According to r²SCAN+U, manganese(II,III) oxide (Cmmm, no. 65) has a ΔE_f of -1.94 eV per atom. Measurements on Mn3O4 (I41/amd) find a formation enthalpy of -1387 kJ/mol (298 K). According to r2SCAN, Ti5Mn3N (P4/mmm) has a ΔE_f of -0.55 eV per atom.